First-principles data

Compound	Theory	Shortest Cu–C bond distance to the departing ligand in the reactant [angstrom]	r_max(Cu–C), leaving ligand, reactant [angstrom]	Total Wiberg-Mayer bond index to the leaving ligand	net Bader charge on the leaving group in the reactant [e]	Electronic dissociation energy to unrelaxed fragments [kJ mol⁻¹]
the gas-phase reaction Cu(EtCp)2 → Cu(EtCp) + EtCp	PBE0-D3(BJ)	2.029	3.051	0.77	-0.28	256